DFT results

Within HSE06 (relaxed in HSE06), an O vacancy holding one H in amorphous Ga-Zn oxide (Ga:Zn = 5:1) (mean across sites) (remark: a learned potential made the glass; not checked against measurements; the RPA puts such levels lower in energy) is found to have a transition level below conduction band (+1/-1) of -0.07 eV and a transition level below conduction band (+1/-1, after any downhill hop at each charge) of -0.16 eV.
Within r²SCAN+rVV10, the reaction Hf(MeCp)2Me(OMe) → C14H19HfO* + H* (by C-H scission; Hf(MeCp)2Me(OMe) = methoxo(methyl)bis(methylcyclopentadienyl)hafnium) at a full inhibitor layer of (dimethylamino)trimethylsilane (bound by SiMe3(NMe2) → SiC5H14N* + ½ H2; 1.9 per nm²) on bare Ru(0001) (1.57 nm² cell) (remark: not checked against measurements; the inhibitors move aside, over an unknown barrier) is found to have a reaction energy (from the separated reactants to the adsorbed products) of -0.42 eV.
The open step along [11-2] on the (111) surface of Al in Fm-3m (unreconstructed, one layer high) was studied in DFT (PBEsol) (remark: the same calculation in r2SCAN+rVV10 missed its lab check), where its step formation energy per length (extrapolated to an isolated step from terraces 5.7 to 14.2 Å wide) equals 97.2 meV/Å.
Within optB88-vdW//rev-vdW-DF2, the reaction TiI* + H* → Ti* + HI* on Al-terminated Al3Ti(110) (remark: the same calculation in rev-vdW-DF2 missed its lab check; a lower minimum lies just before the saddle) is found to have an activation barrier from the separately adsorbed reactants of 2.22 eV.
Within CCSD(T)//ωB97X-D3(BJ), gaseous CaCl (name: calcium monochloride) (remark: not checked against measurements) is found to have a vertical ionization energy of 6.06 eV, an adiabatic ionization energy of 6.01 eV, a vertical electron affinity of 1.23 eV, an adiabatic electron affinity of 1.30 eV and an anion vertical detachment energy of 1.32 eV.
Within r²SCAN ΔSCF, an In atom (with a share of the trapped electrons; neighbours O at 2.15, 2.17, 2.17, 2.21 and 2.38 Å; nearest metal Ga at 2.53 Å; 4.04 Å from the defect) at interstitial H (charge -1; as a hydroxyl; nearest metals Ga at 2.4 Å, Ga at 2.4 Å, Zn at 2.5 Å, In at 3.1 Å and In at 3.2 Å) in melt-quenched amorphous InGaZnO₄ (quench rate 3 K/ps) (remark: not checked against measurements; a learned potential made the glass; metals trap two of the electrons, and in HSE06 such forms are almost never as stable as charge +1; includes a lasting rearrangement of the glass; without the cell's charged background, about 0.2 eV higher per unit of positive charge) is found to have a core-level In 3d binding-energy shift (relative to its element's mean in the defect-free film) of -0.59 eV.
attack by H₂O₂, with retention of its O–O bond, that ruptures the Al–O bond of an Al(OH)₂(H₂O)-OAl(OH)₂(H₂O) cluster representing Al₂O₃ in aqueous medium (microsolvated by 3 extra waters, 1 mol/L etchant, metal binds the entering ligand first) was studied in PBE0-D3(BJ)/SMD//B3LYP-D4 (remark: this method missed its lab check; includes the metal's uptake of water; the metal may hold too few waters; forms with a further bridge, which can be much lower, were left out), where its Gibbs energy of the reactant complex relative to the separated reactants (25 °C) equals -13.8 kJ/mol, its Gibbs energy of the first transition state relative to the separated reactants (Al-O forms, 25 °C) equals -2.0 kJ/mol, its Gibbs energy of the first intermediate relative to the separated reactants (with the bond whole and a new group other than water on the metal, 25 °C) equals -5.4 kJ/mol, its Gibbs energy of the second transition state relative to the separated reactants (H transfer, 25 °C) equals 13.8 kJ/mol, its Gibbs energy of the second intermediate relative to the separated reactants (with the bond whole and a new group other than water on the metal, 25 °C) equals 5.0 kJ/mol and its Gibbs energy of the third transition state relative to the separated reactants (Al-O breaks, 25 °C) equals 42.0 kJ/mol.
gaseous Bi(NMe2)⁻ (anion of: (dimethylamido)bismuth) was studied in ωB97M-V//ωB97X-D3(BJ), where its ground-state spin multiplicity equals 2.
Substitutional indium on the zinc site adjacent to substitutional magnesium on the zinc site in wurtzite ZnO (charge +1, atom: Mg with 4 O at 1.94 to 1.99 Å, part of the defect) was studied in r²SCAN ΔSCF (remark: such values missed their lab check, which had only other elements; the frozen core may make Mg's shifts 10 to 20% too large), where its core-level Mg 2p binding-energy shift (relative to Mg on Zn's site at charge 0) equals 0.50 eV, its initial-state part of the Mg 2p shift (relative to Mg on Zn's site at charge 0) equals 0.51 eV and its final-state (screening) part of the Mg 2p shift (relative to Mg on Zn's site at charge 0) equals -0.01 eV.
pseudomorphic Os on clean Ti-terminated TiN(111) (1 monolayer) was studied in r²SCAN+rVV10 (remark: the slab's magnetism may be an artefact), where its work function equals 4.50 eV, its shortest distance from the first layer to substrate Ti equals 2.53 Å, its Bader charge per atom of the first layer equals -0.79 e, its magnitude of the top layer's Hirshfeld spin moment per atom equals 0.00 μB and its top layer's d-band centre relative to the Fermi level equals -0.97 eV.
B on Te's site in rhombohedral Bi2Te3 in R-3m (on the 6c site with 3 Bi + 2 Te neighbours at a mean 3.36 Å) was studied in r²SCAN+rVV10 with HSE06 band edges (remark: spin-orbit coupling matters here, and is left out; a charge may not be stable; this method missed its lab check), where its transition level above valence band (-1/-2) equals 0.63 eV and its transition level below conduction band (-1/-2) equals 0.21 eV.
Within PBE0-D3(BJ), gaseous MgCp(OiPr) is found to have a shortest Mg-C distance (centre to ligand) of 2.300 Å, a longest Mg-C distance (centre to ligand) of 2.305 Å, a Mg-O distance (centre to ligand) of 1.770 Å, an intrinsic atomic orbital charge on the central Mg of 1.76 e and a Bader charge on the central Mg of 1.73 e.
Within PBE0-D3(BJ)/SMD//B3LYP-D4, B-O bond breaking by aqueous H₂SO₄ etchant in a B(OH)₂-OSi(OH)₃ cluster model of BSG (borosilicate glass) (3 additional explicit water molecules, 1 M preassociated etchant, associative pathway) (remark: this method missed its lab check) is found to have a Gibbs energy of the product complex relative to the separated reactants (25 °C) of 33.4 kJ/mol.
The etch step (*O)3SiH + HF(g) + H2O(g) → (*O)3SiF + H2(g) + H2O(g) (HF replacing H, with H2O as the proton's relay) on single-silanol-terminated (101) surface of α-cristobalite SiO₂ with a hydroxyl density of 4.9 nm⁻² (lateral cell size: 1.63 nm²) was studied in HSE06-D3(BJ)//r²SCAN+rVV10 with a ωB97M-V cluster correction (remark: not checked against measurements), where its co-adsorption energy of both molecules before reaction (negative if bound) equals -1.25 eV, its reaction energy (from the separated reactants to the separated products) equals -1.40 eV, its reaction energy (from the separated reactants to the adsorbed products, before desorption) equals -2.13 eV and its desorption energy of both gaseous products equals 0.73 eV.
Within DFT (r2SCAN), Ca₄Rh₃H₁₂ in Im3̄m, cubic (geometry optimized at the r²SCAN level) is found to have a product ρλ of resistivity and mean free path (constant mean free path) of 18.6 ×10⁻¹⁶ Ω m².
Within r²SCAN+rVV10//rev-vdW-DF2, breakdown of TiH(NH₂)F already adsorbed on N/Ti-terminated TiN(100) into TiHF* and NH₂* (remark: the same calculation in rev-vdW-DF2 missed its lab check) is found to have an activation barrier from the adsorbed reactant of 1.60 eV.